DFT results

## MgZnSe2 in P3m1, (0001) plane strained biaxially by +2%, remaining dimensions unchanged
HSE06@PBE results
calculated bandgap: 2.45 eV